Computed values

Compound  Space group  System  Functional  Density of states within about 0.2 eV of the Fermi energy [states/eV per atom]
Ir1 Nb8  I4/mmm  (1 0 0) face, 9.7-Å-thick slab  HSE06 hybrid DFT  0.712